Task: estimate the r²SCAN result for fergusonite LuNbO4 [C2/c] (+0.8% uniaxial strain along [100]).
Answer: calculated band gap 4.1 eV

Task: estimate the LDA result for sodium potassium chloride (NaK2Cl3) [I4/mmm].
Answer: volume 26 Å³ per atom

Q: What does LDA give for LaSeCl [Pmmn]?
A: The energy of formation is -2.2 eV per atom.

Task: estimate the PBEsol result for intermetallic CaNiAg4 [P-6m2].
Answer: bulk modulus 93 GPa